Formula; Space group; Case; Functional; Remark; Result
symmetrically dimerized bare diamond(100)(2×1) surface; -; Mo atom (bonded to 2 O and 2 Cl, and to 2 C of the surface) of intact adsorbed MoO2Cl2, areal coverage of 0.99 per square nanometer; r2SCAN on r2SCAN+rVV10 geometries; partly dissociated, with a bond stretched by over 18%; Bader charge of Mo (ground state) 2.17 e
gaseous MoBr3; -; name: molybdenum tribromide; binary-encounter-Bethe (BEB) theory on G0W0 levels//ωB97X-D3(BJ); not checked against measurements; "peak total electron-impact ionization cross section 18.0 Å²; electron energy at the peak of the ionization cross section 62 eV"
Co1 Si1; P2₁3; P on Si's site near Si on Co's site; PBEsol; "not checked against measurements; may not be converged with the cell's size"; formation energy relative to that of P on Co's site -0.72 eV
adsorbed CH₂N on Si/Ti-terminated Ti₅Si₃(0001); -; -; RPBE//rev-vdW-DF2; "the same calculation in rev-vdW-DF2 missed its lab check; the program warned about an electronic state"; formation energy (against CH4(g), NH3(g) and H2(g)) 0.25 eV
near-interfacial H_i defect in an a-HfO₂/a-In₂O₃ stack; -; depth of 3.2 Å in amorphous In₂O₃ from interface 1, 1 O neighbor(s) in charge state +1, 1 In neighbor(s) in charge state -1; HISS; "one site in one model; a metastable level in HSE06; includes a wider rearrangement of the stack; not converged with the cell's size; the same calculation in HSE06 missed its lab check"; transition level above valence band of amorphous In2O3 (0/-1) 0.79 eV
antipolar orthorhombic Pbca Hf₀.₅Zr₀.₅O₂ with 1.56% uncompensated O vacancies on the O sites; -; in-plane lattice fixed to the polar phase's (001) plane at 0% biaxial strain, most stable orientation of this phase, one Hf₁₆Zr₁₆O₆₃ special quasirandom structure; HSE06 on r2SCAN+rVV10 geometries; not checked against measurements; energy relative to the polar Pca21 film -11.1 meV per formula unit
silicon oxycarbide (amorphous, 9 at% C, 0 at% H, model formula Si₄₂C₁₀O₆₄); -; reaction Si-O + CH3OH → Si-OCH3 + H-O of one molecule with one Si-O bond, minimum from a search over such bonds; r2SCAN+rVV10; "this method missed its lab check on reaction energies; the glass is a bond-switching model"; reaction energy (from the free gas and the empty glass, negative if favourable) -1.79 eV
clean c-TaN(100) with a distorted structure; -; "N atom (bonded to 2 C and Si, and to Ta of the surface; one of 2 alike) of intact adsorbed SiH(NMe2)3, areal coverage of 0.65 per square nanometer"; r2SCAN+rVV10; "the thin slab distorts; the surface is metastable, as it has a lower form"; "shortest bond length N-C 1.47 Å; longest bond length N-C 1.48 Å; bond length N-Si 1.97 Å; bond length N-Ta (to the surface) 2.29 Å; height above the adsorbate-free surface's top heavy atom 1.7 Å"
HBr attack on a Zn(OH)(H₂O)₂-SeH cluster representing ZnSe with Zn–Se bond rupture in aqueous medium; -; 3 more waters included explicitly, 1 mol dm⁻³ etchant with its components already associated, metal first takes up the new ligand; ωB97M-V/C-PCM//B3LYP-D4; "this method missed its lab check; the metal has fewer neighbors than in many solids, so may react far more easily than its film; the metal may hold too few waters; ωB97M-V's barriers on metals are below measured ones"; "Gibbs energy barrier at 25 °C (largest rise from the reactants or any minimum reached first) 46.3 kJ/mol; log10 of the Eyring rate per bond in s⁻¹ (25 °C, 1 mol/L of preassociated etchant) 4.7"
CH3OH adsorbed on Mo(110) precovered with 2.9 (CH3)3CN per nm²; -; 1.75 nm² cell; rev-vdW-DF2; -; "shortest bond from adsorbate O to surface Mo 2.37 Å; C-H bond length within the adsorbate 1.10 Å; C-O bond length within the adsorbate 1.44 Å; O-H bond length within the adsorbate 0.99 Å"
(110)Si/SiO₂ structure; -; "added O atom (bonded to 2 Si at 1.60 to 1.61 Å with an angle of 160°; 2.2 Å into the amorphous SiO2 from the interface) at a Si dangling bond (backed by two O and one Si) with added O (charge -1; 1.8 Å into the amorphous SiO2 from the interface) in a stack"; PBEsol ΔSCF on HSE06 geometries; "atoms' shifts narrowly missed their lab check; one small model of the interface"; "core-level O 1s binding-energy shift (relative to the mean line inside the amorphous SiO2 without the defect) -0.96 eV; initial-state part of the O 1s shift (relative to the mean line inside the amorphous SiO2 without the defect) -0.53 eV; final-state (screening) part of the O 1s shift (relative to the mean line inside the amorphous SiO2 without the defect) -0.43 eV"
amorphous Ga-Zn-O with Ga:Zn = 1:1; -; "O atom (bonded to 1 Ga and 2 Zn; to 1 Ga and 3 Zn without the defect; 3.38 Å from the defect) at an O vacancy holding two H (charge +2; as one H on metal and a hydroxyl; the missing O was bonded to 2 Ga and 1 Zn; nearest metals Ga at 1.7 Å, Ga at 1.9 Å, Zn at 2.3 Å, Zn at 2.7 Å and Ga at 3.4 Å)"; r2SCAN; "such values missed their lab check; a learned potential made the glass"; "quadrupole coupling C_Q of ¹⁷O 4.68 MHz; field-gradient asymmetry η 0.38"
α-cristobalite SiO2(101) with 4.9 single silanols per nm²; -; "C atom (in C10H10LaO3; bonded to H, 2 C and La; C-C 1.41 to 1.42 Å, C-La 2.83 Å; one of 5 alike) of the adsorbed product of the step O-La(C5H5)2* + O3 → O-La(C5H5)(C5H5O3)* (earlier: LaCp3 binds at O-H and loses Cp as CpH), coverage 0.61 per nm²"; PBEsol ΔSCF on r2SCAN+rVV10 geometries; "its lab check passed, but had no case like this; the product may have lower forms"; core-level C 1s binding energy (from the vacuum level of the adsorbate-free surface, calibrated to one measured line) 289.33 eV
hydroxylated (0001) surface of α-Al₂O₃ with OH coverages of 5.1 nm⁻² (terminal) and 5.1 nm⁻² (bridging); -; "surface O atom (bonded to 2 H and Al; donating an H bond to O; 0.2 Å below the adsorbate-free surface's top heavy atom) beside intact adsorbed HfCl4, areal coverage of 0.73 per square nanometer"; HSE06 ΔSCF on r2SCAN+rVV10 geometries; "its lab check passed, but had no case like this; a bond of the surface opens"; "core-level O 1s binding energy (from the vacuum level of the adsorbate-free surface, calibrated to one measured line) 539.70 eV; core-level O 1s binding-energy shift (relative to the substrate's own line) 3.21 eV"
the gas-phase dissociative ionization e⁻ + YH(NMe2)2 → YH(NMe2)⁺ + NMe2 + 2 e⁻; -; -; PBE0-D3(BJ)//ωB97X-D3(BJ); not checked against measurements; thermochemical threshold energy at 0 K 9.12 eV
Ti(OH)₃-OTi(OH)₃ + H₂O₂ (aq), TS3 of Ti-O cleavage, TiO₂ cluster model, O-O bond of H₂O₂ preserved; -; "3 further explicit waters, etchant at 1 mol/L, a path on which the metal first binds the new group; at this point: H transfer"; ωB97M-V/SMD//B3LYP-D4; -; "Ti-O Wiberg bond order (bond to the leaving group) 1.06; intrinsic atomic orbital charge on the central Ti 1.44 e; intrinsic atomic orbital charge on the leaving O -0.73 e"
reaction Ni(dmap)2(g) + 3 Al(CH3)3(g) → NiAl(s) + 2 Al(dmap)(CH3)2(g) + 5 CH3(g); -; dmap: 1-dimethylamino-2-propoxide; RPBE//rev-vdW-DF2; this method missed its lab check, putting depositions too far uphill; "electronic reaction energy 3.30 eV; reaction free energy with each gas at 1 bar (200 °C) 1.14 eV; reaction free energy with each gas at 1 bar (300 °C) 0.77 eV; reaction free energy with each gas at 1 bar (400 °C) 0.40 eV"
amorphous In-Zn-O with In:Zn = 1:1; -; "Zn atom (neighbours O at 1.96, 2.01 and 2.02 Å; H at 1.61 Å; nearest metal Zn at 2.78 Å; 1.61 Å from the defect) at an O vacancy holding one H (charge 0; as H on metal; the missing O was bonded to 1 In and 2 Zn; nearest metals Zn at 1.8 Å, Zn at 1.9 Å, In at 2.7 Å, Zn at 3.2 Å and Zn at 3.7 Å)"; r2SCAN; "not checked against measurements; a learned potential made the glass; the isotropic part lacks core polarization; this form is never the stable one in HSE06"; "isotropic ⁶⁷Zn hyperfine coupling 13.1 MHz; principal ⁶⁷Zn hyperfine value (smallest in size) 12.2 MHz; principal ⁶⁷Zn hyperfine value (middle in size) 12.7 MHz; principal ⁶⁷Zn hyperfine value (largest in size) 14.6 MHz"
SeCl + rearranged NiPr₂⁺ + 2e⁻ channel in the electron ionization of gas-phase SeCl(NiPr₂); -; -; B2GP-PLYP-D3(BJ)//ωB97X-D3(BJ); not checked against measurements; thermochemical threshold energy at 0 K 6.96 eV
heavily lithium-doped ZnSe (F-43m, 1.4×10²¹ dopant atoms/cm³ on 6.25% of the zinc sites); -; non-SOC calculation, ordered array of neutral impurities, host at its undoped r2SCAN lattice constants; TASK on r2SCAN geometries; not checked against measurements; Fermi level below the valence band edge (undoped host with as many holes in jellium) 0.226 eV
β-Si3N4(0001) with 6.0 NH2 and 6.0 NH per nm²; -; etch step (*N)2(*NH)Si(OCH3) + HF(g) → (*N)2(*NH)SiF + CH3OH(g) (HF replacing OCH3), 1.50 nm² cell; transition-state theory on r2SCAN+rVV10; this method missed its lab check on barriers; "log10 of the rate constant of crossing the barrier in s⁻¹ (from the adsorbed state, 25 °C) -22.8; log10 of the rate constant of crossing the barrier in s⁻¹ (from the adsorbed state, 250 °C) -7.9; log10 of the rate constant of crossing the barrier in s⁻¹ (from the adsorbed state, 600 °C) 0.0"
reaction Ni(CH2CHCH2)(Cp)* → Ni(cyclo[CCHCHCHCH])(CH2CHCH2)* + H* on Ni/Si-terminated NiSi(111) precovered with 1.7 CH2CHCH2 per nm²; -; surface cell area 1.16 nm²; optB88-vdW//rev-vdW-DF2; "the same calculation in rev-vdW-DF2 missed its lab check on clean surfaces' barriers; the barrier may be far too high, as the path may not begin at the reactant's lowest pose; it binds differently on the clean surface"; energy of the transition state less that on the clean surface, both relative to the gas -0.09 eV
uncoated ZrN(100) substrate; -; ordered monolayer of the amine C4H11N (R-NH2 → RNH2*, R = butyl), grafting density 3.82 molecules/nm², 2 per simulation cell; rev-vdW-DF2; not checked against measurements; "reaction energy per molecule (from the uncoated surface and the gas, negative if favourable) -1.22 eV; reaction energy per area (from the uncoated surface and the gas, negative if favourable) -4.7 eV/nm²; work function of the uncoated surface 2.73 eV"
amorphous In-Ga-O with In:Ga = 1:2; -; "O vacancy holding one H (charge 0; as H on metal; the missing O was bonded to 3 Ga; nearest metals Ga at 1.6 Å, Ga at 1.9 Å, Ga at 2.3 Å, In at 3.3 Å and In at 3.7 Å)"; HSE06 on r2SCAN geometries; "not checked against measurements; a learned potential made the glass; it may ionize in a larger cell; this form is never the stable one in HSE06"; "standard deviation of the whole ESR pattern from In, Ga and H hyperfine splittings 82.1 mT; standard deviation of the whole ESR pattern from In, Ga and H hyperfine splittings (without the nucleus that adds most) 33.2 mT; participation ratio of the spin (as a share of a cell of about 180 atoms) 0.038"
amorphous phase of In-Ga-Zn-O with 1:4:1 cation stoichiometry; -; O atom (of those within 4 Å) whose 1s level changes most at interstitial H (charge -1); LAK on r2SCAN geometries; "such values missed their lab check; a learned potential made the glass; some sites include a lasting rearrangement of the glass; most sites probably have a lower form"; "size of the quadrupole coupling C_Q of ¹⁷O (mean over 32 sites) 4.21 MHz; size of the quadrupole coupling C_Q of ¹⁷O (lowest of 32 sites) 1.67 MHz; size of the quadrupole coupling C_Q of ¹⁷O (highest of 32 sites) 5.87 MHz; scatter (1σ) of the size of the quadrupole coupling C_Q of ¹⁷O (over 32 sites) 1.11 MHz; size of the quadrupole coupling C_Q of ¹⁷O (mean over the 6 sites where it's bonded to 2 Ga and 1 Zn) 4.87 MHz; size of the quadrupole coupling C_Q of ¹⁷O (mean over the 4 sites where it's bonded to 3 Ga) 4.86 MHz"
amorphous phase of In-Ga-Zn-O with 3:1:2 cation stoichiometry; -; "H on metal at an O vacancy holding one H (charge -1; with two electrons trapped on metals)"; LAK on r2SCAN geometries; "such values missed their lab check, which had only other elements; a learned potential made the glass; most sites may ionize in a larger cell; some sites aren't minima in HSE06; some sites include a lasting rearrangement of the glass; most sites are probably less stable than at charge +1"; "size of the quadrupole coupling C_Q of ²H (mean over 22 sites) 0.059 MHz; size of the quadrupole coupling C_Q of ²H (lowest of 22 sites) 0.038 MHz; size of the quadrupole coupling C_Q of ²H (highest of 22 sites) 0.091 MHz; scatter (1σ) of the size of the quadrupole coupling C_Q of ²H (over 22 sites) 0.016 MHz; size of the quadrupole coupling C_Q of ²H (mean over the 5 sites where it's bonded to 2 In) 0.055 MHz; size of the quadrupole coupling C_Q of ²H (mean over the 6 sites where it's bonded to 1 In and 1 Zn) 0.062 MHz"
Hf1 O2; Pca2₁; Mnᵢ; r2SCAN with HSE06 band edges; "a lower state may be missing; less sure for a partly filled d or f shell; the host's gap may be too narrow"; "transition level above valence band (+3/+2) 2.56 eV; transition level below conduction band (+3/+2) 3.52 eV; transition level above valence band (+2/+1) 3.54 eV; transition level below conduction band (+2/+1) 2.54 eV"
β-SiC; -; Au_Si, 3C polytype, charge 0, spin 3/2, about Td symmetry, nucleus: Au with 4 C at 2.12 to 2.13 Å, part of the defect and with the most spin; HSE06; -; "net spin on the atom (in its Voronoi cell) 0.589 electrons; net s spin on the atom (in its PAW sphere) -0.021 electrons; net p spin on the atom (in its PAW sphere) 0.250 electrons; net d spin on the atom (in its PAW sphere) 0.316 electrons"
amorphous phase of In-Ga-Zn-O with 2:1:3 cation stoichiometry; -; "Zn atom (bonded to 4 O; 3.06 Å from the defect) at an O vacancy holding one H (charge -1; as H on metal; the missing O was bonded to 2 In and 2 Zn; nearest metals In at 1.4 Å, In at 2.3 Å, Zn at 2.4 Å, Zn at 3.1 Å and Zn at 3.1 Å)"; HSE06 on r2SCAN geometries; "such values missed their lab check; a learned potential made the glass; it may ionize in a larger cell; metals trap two of the electrons, and in HSE06 such forms are almost never as stable as charge +1"; quadrupole coupling C_Q of ⁶⁷Zn 13.0 MHz
cubic Y₂O₃; Ia-3; Cl_O, charge 0, spin 1/2, about C1 symmetry, nucleus: O with 4 Y at 2.23 to 2.29 Å, 3.87 Å from the atom with the most spin; HSE06; -; net p spin on the atom (in its PAW sphere) 0.010 electrons
gaseous Cu(NH2)(acac); -; name: (acetylacetonato)(amido)copper; G0W0@ωB97X-D3(BJ)//ωB97X-D3(BJ); not checked against measurements; "binding energy of occupied level 37 (counted from the highest, with levels of like energy grouped) 22.6 eV; binding energy of occupied level 38 (counted from the highest, with levels of like energy grouped) 23.9 eV; binding energy of occupied level 39 (counted from the highest, with levels of like energy grouped) 24.6 eV; binding energy of occupied level 40 (counted from the highest, with levels of like energy grouped) 25.4 eV; binding energy of occupied level 41 (counted from the highest, with levels of like energy grouped) 26.0 eV; binding energy of occupied level 42 (counted from the highest, with levels of like energy grouped) 31.4 eV"
near-interface N_O in an a-Al₂O₃/a-InGaZnO₄ stack; -; layer: amorphous Al₂O₃, distance from interface 2: 0.4 Å, bonded atoms: 2 Al + 2 In; HISS; "one site in one model; includes a wider rearrangement of the stack; not converged with the cell's size; the same calculation in HSE06 missed its lab check"; effective correlation energy U (charge +2) 0.97 eV